We ran r2SCAN on InBH4 [Cmcm] and found that its relative mass loss Δm/m0 for the first H2 release step is 2.33 %. We ran r2SCAN on ScIrH3 [P4/mbm] and found that its relative mass loss Δm/m0 for the first H2 release step is 1.26 %. When Li10Rh2H7 [P-3m1] is calculated with r2SCAN, the relative mass loss Δm/m0 for the first H2 release step is 2.50 %. When NaCoH4 [Cmcm] is calculated with r2SCAN, the relative mass loss Δm/m0 for the first H2 release step is 2.35 %.